First-principles data

rev-vdW-DF2 predicts that B1 YSb (remark: doubtful: it includes the strain energy of another functional's geometry) has a formation enthalpy of -1.20 eV atom⁻¹. In the lab, it shows a formation enthalpy of -53 kcal/mol, or -1.15 eV/atom (NaCl type). PBE predicts that Fe (111) [Fm-3m] (5.9 Å film) (remark: doubtful) has a density of electronic states g(E) within roughly 0.2 eV on either side of the Fermi level of 1.644 states/eV per atom, a spin polarization near E_F of -26.30 % and a largest atomic spin magnetic moment of 1.227 Bohr magnetons. LDA gives In4S3Te3 [Cm] (remark: doubtful: it includes the strain energy of another functional's geometry) a formation enthalpy of -0.44 eV atom⁻¹. MACE-MPA-0 (machine-learned potential) predicts that a lead dopant on a gallium site in a sheet of ordered In0.5Ga0.5Te (1 in 9) has a substitutional energy of 0.78 eV.